Within HSE06 + spin-orbit coupling, holes in HgCdSeS [R3m] is found to have a S at carrier concentration 1e+18 cm⁻³ and T = 300 K of 402 μV/K, a S at carrier concentration 1e+19 cm⁻³ and T = 300 K of 222 μV/K, a S at carrier concentration 1e+20 cm⁻³ and T = 300 K of 103 μV/K and a S at carrier concentration 1e+21 cm⁻³ and T = 300 K of 39 μV/K.